At the r²SCAN level, Hg₄AuAg₃S₄ (space group P1̄) shows a mean distance from Ag to its 2 nearest neighbours of 2.386 Å. At the HSE level, AgCuK₄Cs₆Sb₄ (space group P2/m) shows a mean distance from Ag to its 2 nearest neighbours of 2.691 Å and a mean distance from Cu to its 2 nearest neighbours of 2.536 Å. At the GGA-PBEsol level, Rb2K2LiAgAs2 (space group P-1) shows a mean distance from Ag to its 2 nearest neighbours of 2.509 Å. At the HSE level, Au₂AgNa₃C₆ (space group C2/m) shows a mean distance from Ag to its 2 nearest neighbours of 2.047 Å and a mean distance from Au to its 2 nearest neighbours of 1.989 Å.